clean Ti(0001), surface Ti atom (bonded to H and 10 Ti; 0.2 Å below the adsorbate-free surface's top heavy atom) beside reacted acetylacetone (enol) (split into C5H7O (on Ti), O (on Ti) and H (on Ti)), coverage 0.84 per nm² by r2SCAN+rVV10 (remark: other products may be lower) => bond length Ti-H 1.88 Å, shortest bond length Ti-Ti 2.71 Å, longest bond length Ti-Ti 3.80 Å